| Compound | System | Theory | Remark | Shortest central atom–ligand distance d(Hf–N) [Å] | max. central atom-ligand distance d(Hf-N) [Å] | Hafnium–sulfur distance [Å] | θ_min(N–Hf–N) [deg] | Largest N–Hf–N bond angle [deg] | Minimum bond angle θ(N–Hf–S) [deg] |
|---|---|---|---|---|---|---|---|---|---|
| gaseous Hf(NMe2)3(SMe)⁻ | doublet, anion of: tris(dimethylamido)(methanethiolato)hafnium | ωB97X-D3(BJ) | the ion is at best metastable | 2.086 | 2.104 | 2.510 | 99 | 112 | 95 |